When one As atom filling a single Zr vacancy 1.1 Å beneath the Si-terminated (021) facet of ZrSi2 (lattice parameters c < a < b, As relaxed off-site) is calculated with BEEF-vdW on rescaled rev-vdW-DF2 geometries (remark: the same calculation in rev-vdW-DF2 missed its lab check on pure metals; metastable, as a structure with a displaced host atom lies lower; reference state: metastable, as a structure with a displaced host atom lies lower), the energy change on moving the impurity to this site from an equivalent site 4.6 Å below the surface is -0.95 eV. We ran r2SCAN+rVV10 on rescaled rev-vdW-DF2 geometries on one Mo atom filling a single Ni vacancy 1.4 Å beneath the Al-terminated (100) facet of NiAl (remark: the same calculation in rev-vdW-DF2 missed its lab check on pure metals) and found that its energy change on moving the impurity to this site from an equivalent site 4.3 Å below the surface is -0.84 eV. We ran RPBE on rescaled r2SCAN geometries (VASP) on interstitial B at the coherent twin boundary on (111) in Ag (space group Fm-3m) (remark: not checked against measurements) and found that its segregation energy at the lowest-energy site in the fault (negative = bound) is -0.043 eV. We ran RPBE on rescaled r2SCAN geometries (VASP) on Te on Au's site at the coherent twin boundary on (111) in Au (space group Fm-3m) (remark: not checked against measurements) and found that its E_seg at the site nearest the fault plane, negative for binding is -0.052 eV. We ran r²SCAN on F substituting for N at the cation-centred (111) coherent twin boundary in ZrN (space group Fm-3m, no. 225) (remark: not checked against measurements; the reference site may not be converged) and found that its E_seg at the site nearest the fault plane, negative for binding is 0.048 eV, its segregation energy at the lowest-energy site near the fault (negative = bound) is 0.018 eV and its Δγ per 1% of sites (dilute random solution estimate) is 5.4 mJ/m². When F interstitial at the (111) CTB in Pt (space group Fm-3m, no. 225) is calculated with PBEsol on r2SCAN geometries (remark: not checked against measurements), the segregation energy at the lowest-energy site in the fault (negative = bound) is -0.515 eV. We ran HSE06 on r2SCAN geometries (VASP) on He_i at the (0001) single Shockley SF (3,1) in SiC (space group P6_3mc, no. 186) (4H stacking, Zhdanov indices ordered towards the Si face, total charge 0 e) (remark: not checked against measurements) and found that its fault segregation energy, minimum-energy site near the middle of the fault, negative for attraction is -0.007 eV.